First-principles data

CuO (space group P42/mmc), +2.4% biaxial strain in the (001) plane by DFT-PBEsol => density of states within about 0.2 eV of the Fermi level 0.534 states/eV per atom, mean Fermi velocity 3.133 10⁵ m/s, energy relative to the unstrained cell 6.992 meV/atom, mean in-plane stress, positive in tension 4.558 GPa